Computed values

## AgPd2Zn intermetallic (#225)
hybrid DFT (HSE06) results
calculated band-gap energy: 0.00 eV

## Hg2Cd3Te5 (R3m)
PBEsol+D3 results
calculated band-gap energy: 0.15 eV

## CuAgB2Se4 (#82), +1.5% biaxial strain in the (001) plane
hybrid DFT (HSE06) results
calculated band-gap energy: 2.61 eV

## Li9NTe3 (#221)
hybrid DFT (HSE06) results
calculated band-gap energy: 2.69 eV

## AuAlTiSe4 (gold aluminum titanium selenide) (#82)
CAM-B3LYP results
calculated band-gap energy: 4.29 eV

## AgTlMnTe2 (F222), at 0.5 GPa
hybrid DFT (HSE06) results
calculated band-gap energy: 1.48 eV

## phosphorus trifluoride (PF3) (#40)
LC-ωPBE results
calculated band-gap energy: 13.13 eV

## PtZr3S6Se2 (#166)
r²SCANh results
calculated band-gap energy: 0.96 eV